crystal; case; method; remark; result
bare a-InGaZnO₄; Si atom (bonded to H and 3 C) of intact adsorbed SiHMe3, 0.86 nm⁻² coverage; r2SCAN+rVV10; "one small patch, and a learned potential made the glass; at best metastable, as a reacted form is lower"; "bond length d(Si-H) 1.56 Å; shortest Si-C bond distance 1.85 Å; largest bonded Si–C distance 1.86 Å; perpendicular height above the outermost heavy atom of the adsorbate-free substrate 1.3 Å"
adsorbate-free Ru(0001); "surface Ru atom (bonded to 9 Ru, and to N and Al of the adsorbate; 0.1 Å above the adsorbate-free surface's top heavy atom; one of 3 alike) beside intact adsorbed Al(NMe2)3, 0.99 nm⁻² coverage"; r2SCAN on r2SCAN+rVV10 geometries; -; "ground-state Bader charge of Ru -0.10 e; Bader atomic charge q(Ru) in the core-hole final state, hole charge counted -0.33 e"